DFT results

Calculations on V2NiGa in P4/mmm with DFT (r2SCAN) yield a net magnetic moment μ of 0.00 μB per atom.
With r²SCAN+U, we obtain for Li4FeWTe2O12 in P1 a net magnetic moment μ of 0.00 μB per atom.
With DFT (r2SCAN), we obtain for CeNi9Si4 in I4/mcm a net magnetic moment μ of 0.00 μB per atom.
Calculations on Rb2MnGeS4 in Fddd with r²SCAN+rVV10 yield a net magnetic moment μ of 0.00 μB per atom.
Calculations on SrLaFeTiO6 in F-43m with r²SCAN+U yield a net magnetic moment μ of 0.00 μB per atom.
Calculations on Mn2Pd4GaSn in R-3m with DFT (r2SCAN) yield a net magnetic moment μ of 1.10 μB per atom.
With DFT (r2SCAN), we obtain for Fe10AlB3 in Fm-3m a net magnetic moment μ of 1.67 μB per atom.
Calculations on GdGa2 in P6/mmm with DFT (r2SCAN) yield a net magnetic moment μ of 0.00 μB per atom.
Calculations on NaCuMnTe2 in P3m1 with r²SCAN+rVV10 yield a net magnetic moment μ of 0.00 μB per atom.
With r²SCAN+rVV10, we obtain for Rb3TlNp2Te6 in C2/m a net magnetic moment μ of 0.51 μB per atom.
With DFT (r2SCAN), we obtain for Na2Ni2PaS4 in C2/m a net magnetic moment μ of 0.00 μB per atom.
With DFT (r2SCAN), we obtain for Sc6NiRu in I4/mmm a net magnetic moment μ of 0.50 μB per atom.
With DFT (r2SCAN), we obtain for RbPuF5 in C2/c a net magnetic moment μ of 0.57 μB per atom.
With r²SCAN+U, we obtain for V3O(PO4)3 in P2_1/m a net magnetic moment μ of 0.21 μB per atom.
With DFT (r2SCAN), we obtain for EuRhF6 in P-1 a net magnetic moment μ of 0.75 μB per atom.
With r²SCAN+U+rVV10, we obtain for Rb2MnBrCl5 in I4mm a net magnetic moment μ of 0.00 μB per atom.
Calculations on MnAu6Zn in C2/m with DFT (r2SCAN) yield a net magnetic moment μ of 0.00 μB per atom.
With r²SCAN+rVV10, we obtain for RbAmS2 in R-3m a net magnetic moment μ of 1.50 μB per atom.
Calculations on SrFeSbO5 in C2/c with r²SCAN+U yield a net magnetic moment μ of 0.00 μB per atom.
With r²SCAN+U, we obtain for Ac2MnInO6 in C2/m a net magnetic moment μ of 0.40 μB per atom.
Calculations on Cs2Ag2Cd in R-3m with r²SCAN+rVV10 yield a net magnetic moment μ of 0.06 μB per atom.
Calculations on Mg2CrPd8 in C2/m with DFT (r2SCAN) yield a net magnetic moment μ of 0.00 μB per atom.
With DFT (r2SCAN), we obtain for CoRu3 in Pmmn a net magnetic moment μ of 0.00 μB per atom.
With DFT (r2SCAN), we obtain for TaMnRuRh in F-43m a net magnetic moment μ of 1.23 μB per atom.
With r²SCAN+rVV10, we obtain for Cs3Pu3SbSe8 in R-3m a net magnetic moment μ of 0.93 μB per atom.
Calculations on Cs3Fe2Cl8 in C2/m with r²SCAN+U+rVV10 yield a net magnetic moment μ of 0.69 μB per atom.
With DFT (r2SCAN), we obtain for CaHf2Zn9 in R-3m a net magnetic moment μ of 0.12 μB per atom.
With r²SCAN+U, we obtain for Sr6Mn3FeO14 in Amm2 a net magnetic moment μ of 0.29 μB per atom.
Calculations on Cu3O2F2 in P2_1/c with DFT (r2SCAN) yield a net magnetic moment μ of 0.00 μB per atom.
Calculations on TaWSe4 in P-6m2 with r²SCAN+rVV10 yield a net magnetic moment μ of 0.12 μB per atom.
With DFT (r2SCAN), we obtain for La3AgZn in Cmcm a net magnetic moment μ of 0.07 μB per atom.
Calculations on Fr4TcO5 in I4 with DFT (r2SCAN) yield a net magnetic moment μ of 0.10 μB per atom.